DFT (PBEsol) gives ZnInPSe (space group R3m) a bulk modulus of 65 GPa. DFT (PBEsol) predicts that Cs2AgPbCl6 (space group Fm-3m) has a bulk modulus of 32 GPa. PET-OMAD-S (machine-learned potential) predicts that Ir2PbGe (space group Pmc2_1) has a bulk modulus of 146 GPa. MACE-MPA-0 (machine-learned potential) gives MnIrSi2 (space group C2/m) a bulk modulus of 237 GPa. PET-OMat-S (machine-learned potential) gives Nb2V3Fe (space group P6_3/mmc) a bulk modulus of 185 GPa. EAM (force field) predicts that Co3Ni (space group I4/mmm) has a bulk modulus of 177 GPa. PET-MAD-S 1.6 (machine-learned potential) gives Hf3TiP5 (space group Cm) a bulk modulus of 108 GPa. PET-OMAD-S+D3(BJ) (machine-learned potential) gives Ba2SrV2O8 (space group R-3m) a bulk modulus of 85 GPa. PET-OMAD-S+D3(BJ) (machine-learned potential) predicts that CuAg3Cd2Si2S4Te4 (space group C2) has a bulk modulus of 60 GPa. HSE06 hybrid DFT predicts that rubidium germyl (space group P2_1/m) has a bulk modulus of 10 GPa. DFT (PBEsol) predicts that orthorhombic platinum monosilicide has a bulk modulus of 196 GPa. r2SCAN meta-GGA gives V2MoMn (space group Fm-3m) a bulk modulus of 243 GPa. PET-OMat-S (machine-learned potential) predicts that ordered HfPtZn0.25Cd0.75 (space group P-1) has a bulk modulus of 146 GPa. PET-OMat-S (machine-learned potential) gives ordered LiHf0.5Zr1.5N3 (space group Cm) a bulk modulus of 129 GPa. DFT (PBEsol) gives ordered Ge1.5Si1.5N4 (space group P3) a bulk modulus of 201 GPa. MACE-MPA-0 (machine-learned potential) predicts that Co2TiSnO6 (space group R3) has a bulk modulus of 164 GPa. DFT (PBEsol) predicts that Ga2AlAs3 (space group P31m) has a bulk modulus of 70 GPa. r2SCAN meta-GGA gives Pt2ZnAu (space group C2/c) a bulk modulus of 197 GPa. SevenNet-l3i5 (machine-learned potential) predicts that Co3Ni4Cu (space group P4mm) has a bulk modulus of 177 GPa. SevenNet-0 (machine-learned potential) gives AlGaSeSTe (space group Cc) a bulk modulus of 19 GPa. PET-OMat-S (machine-learned potential) predicts that Ir2Rh7 (space group P-31m) has a bulk modulus of 264 GPa. DFT (PBEsol) predicts that Ca6Zn5Sn (space group Immm) has a bulk modulus of 38 GPa. DFT (PBEsol) predicts that ordered Nb2Mn3Si0.5Ge0.5 (space group P-3m1) has a bulk modulus of 235 GPa. SevenNet-l3i5 (machine-learned potential) predicts that NbAl (space group P4/nmm) has a bulk modulus of 130 GPa. DFT (PBEsol) gives Ta3Mo2 (space group I4/mmm) a bulk modulus of 237 GPa. DFT (PBEsol) gives PdAuAl4 (space group P4/mmm) a bulk modulus of 117 GPa. PET-OMat-S (machine-learned potential) gives Rb4TeSSe4 (space group Cm) a bulk modulus of 12 GPa. rigid-ion Morse (force field) predicts that SrMg3ZnO5 (space group Cm) has a bulk modulus of 103 GPa. DFT (PBEsol) gives Ni2AuGa (space group Pmma) a bulk modulus of 188 GPa. SevenNet-0 (machine-learned potential) gives ScPd6Sn2 (space group P-62m) a bulk modulus of 131 GPa. DFT (PBEsol) predicts that RhNiCu2 (space group C2/m) has a bulk modulus of 213 GPa. DFT (PBEsol) gives Pd4Au4Bi (space group I4/mmm) a bulk modulus of 166 GPa.